Formula  Symmetry  experimental value  Functional  Result
defect pyrochlore TaCsTeO6  Imma  -  DFT (r2SCAN)  D_calc 6.51 g/cc; E_hull (compound itself excluded from the hull) -85 meV/atom; energy of cohesion 5.26 eV atom⁻¹
Pt3AgCsSe4  P6/mmm  -  r2SCAN+rVV10  D_calc 8.06 g/cc; E_hull (compound itself excluded from the hull) 137 meV/atom; energy of cohesion 4.13 eV atom⁻¹
Cd2P2Se6  C2/c  Cd2P2Se6 (rhombohedral, R-3): density = 5.03 g/cm³ (experimental)  r2SCAN+rVV10  D_calc 4.85 g/cc; energy of cohesion 2.95 eV atom⁻¹
Hf11N12  P-3m1  -  DFT (PBEsol)  D_calc 13.32 g/cc; E_hull (compound itself excluded from the hull) 85 meV/atom; total DOS at the Fermi energy 0.23 per eV per atom
Ga2BeO4  Fd-3m  -  DFT (r2SCAN)  D_calc 5.59 g/cc; energy of cohesion 5.18 eV atom⁻¹
CoRb3Se3  Cmce  -  r2SCAN+rVV10  D_calc 3.91 g/cc; E_hull (compound itself excluded from the hull) 23 meV/atom; energy of cohesion 3.23 eV atom⁻¹
Ba15LaAcSn15O48  R3m  -  B3LYP  D_calc 6.95 g/cc; E_hull (compound itself excluded from the hull) 35 meV/atom
BeK4As2  R-3m  -  r2SCAN+rVV10  D_calc 2.23 g/cc; E_hull (compound itself excluded from the hull) -48 meV/atom; energy of cohesion 2.51 eV atom⁻¹
La4Ga2AsN5  C2/c  -  r2SCAN+rVV10  D_calc 6.49 g/cc; E_hull (compound itself excluded from the hull) 156 meV/atom; energy of cohesion 5.38 eV atom⁻¹
SnYLaBa2OS2  P4/nmm  -  r2SCAN+rVV10  D_calc 5.14 g/cc; energy of cohesion 5.49 eV atom⁻¹; total DOS at the Fermi energy 0.096 per eV per atom
PtPr  Pnma  -  DFT (r2SCAN)  D_calc 11.33 g/cc; E_hull (compound itself excluded from the hull) -92 meV/atom; total DOS at the Fermi energy 0.54 per eV per atom
CrYO3  Pnma  density = 5.746 g/cm³ (perovskite, from unit-cell volume)  r2SCAN+U  D_calc 5.73 g/cc; E_hull (compound itself excluded from the hull) -59 meV/atom
Ca2CoMoO6  P21/c  -  r2SCAN+U  D_calc 4.76 g/cc; E_hull (compound itself excluded from the hull) 4 meV/atom
ScHSe  P-6m2  -  DFT (PBEsol)  D_calc 5.17 g/cc; E_hull (compound itself excluded from the hull) -112 meV/atom
BaThSc2OsGeN  P4/nmm  -  DFT (r2SCAN)  D_calc 7.85 g/cc; E_hull (compound itself excluded from the hull) 109 meV/atom; energy of cohesion 5.63 eV atom⁻¹; total DOS at the Fermi energy 0.35 per eV per atom
CaSr4O5  R-3m  -  DFT (r2SCAN)  D_calc 4.75 g/cc; energy of cohesion 5.34 eV atom⁻¹
InZr4C2  P6_3/mmc  -  DFT (r2SCAN)  D_calc 6.66 g/cc; E_hull (compound itself excluded from the hull) 18 meV/atom; energy of cohesion 6.55 eV atom⁻¹; total DOS at the Fermi energy 0.33 per eV per atom
ZnV2TiC2  P6_3/mmc  -  DFT (r2SCAN)  D_calc 5.81 g/cc; E_hull (compound itself excluded from the hull) 13 meV/atom; energy of cohesion 5.73 eV atom⁻¹; total DOS at the Fermi energy 0.54 per eV per atom
Zr5ScN6  C2/m  -  DFT (r2SCAN)  D_calc 6.79 g/cc; E_hull (compound itself excluded from the hull) 7 meV/atom; energy of cohesion 7.10 eV atom⁻¹; total DOS at the Fermi energy 0.28 per eV per atom
In2Si2O5  Fm-3m  -  DFT (r2SCAN)  D_calc 3.40 g/cc; E_hull (compound itself excluded from the hull) 65 meV/atom; energy of cohesion 5.45 eV atom⁻¹
AlGa3O6  Cm  -  DFT (r2SCAN)  D_calc 5.42 g/cc; E_hull (compound itself excluded from the hull) 5 meV/atom; energy of cohesion 5.30 eV atom⁻¹
Re3Nb2Ta  Cmmm  -  DFT (r2SCAN)  D_calc 15.79 g/cc; E_hull (compound itself excluded from the hull) 1 meV/atom; energy of cohesion 7.65 eV atom⁻¹; total DOS at the Fermi energy 0.22 per eV per atom
perovskite NiSmO3  Pnma  -  r2SCAN+U  D_calc 7.80 g/cc; E_hull (compound itself excluded from the hull) -33 meV/atom
arsenopyrite-type RuSbTe  -  density = 8.87 g/cm³ (arsenopyrite type, 298 K, X-ray density)  r2SCAN+rVV10  D_calc 8.75 g/cc; E_hull (compound itself excluded from the hull) -36 meV/atom; energy of cohesion 4.39 eV atom⁻¹